First-principles data

Yb on ZnTe(001) / DFT-r2SCAN / specific interfacial energy: -3.29 J/m²
YIr/InGaAs<sub>2</sub> (110) / DFT-r2SCAN / specific interfacial energy: -0.37 J/m²
Fe<sub>2</sub>P/ZnO (000-1) / DFT-r2SCAN / specific interfacial energy: 1.40 J/m²
CrSi on O-terminated diamond(110) / DFT-r2SCAN / specific interfacial energy: -2.63 J/m²